DFT results

1. MgZnTe2 (R3m, no. 160): PET-OMAD-S (machine-learned potential) elastic constant C44 12.97 GPa
2. GeTa2C2Sn (P3m1, no. 156): DFT-PBEsol (remark: doubtful: it includes the strain energy of another functional's geometry) formation energy 0.40 eV per atom
3. EuPb3 (Pm-3m, no. 221): DFT-PBEsol (remark: not the ground state) largest spin moment on one atom 6.545 μB
4. PbSnGe2 (P3m1, no. 156): PET-OMat-S (machine-learned potential) formation energy 0.15 eV per atom